Computed values

Q: What does r²SCAN give for Ti2WPt (Fm-3m)?
A: The volume per atom is 15 A^3/atom.